PBE gives a free-standing 2D crystal of TiSTe (+2% biaxial strain in its plane) (remark: doubtful) a N(E) within ~0.2 eV of E_F of 0.324 states/eV per atom.

rigid-ion Morse (force field) predicts that GeSiO4 (Immm) has an energy relative to the P-421m ordering of -0.281 meV per atom.

PBEsol predicts that Hf2MnCo (I4mm) has a mass density of 13.08 g/cc, a mean nearest-neighbour (NN) spacing of 2.677 Å, an a-axis lattice constant of 6.218 Å and a unit-cell parameter c of 12.37 Å.

LDA predicts that W2Mo2S3Te5 (Pm) (-1.5% uniaxial strain along [100]) has a calculated bandgap of 0.75 eV.

PET-OMat-S (machine-learned potential) gives NbCo (Pm-3m) a V/N of 14.8 Å³/atom.

bond-order (force field) predicts that sphalerite zinc telluride (+1% biaxial strain in the (001) plane) has a frequency of the lowest Γ-point optical mode (negative values denote imaginary frequencies) of 237.9 cm-1.

HSE03 gives FeBr3 (iron(III) bromide) (R-3) a calculated bandgap of 2.11 eV.

MACE-MPA-0 (machine-learned potential) gives HfNb3O8 (Immm) (-1.6% biaxial strain in the (001) plane) a strain energy E_s of 9.607 meV per atom and a ⟨σ_∥⟩ (tension positive) of -8.188 GPa.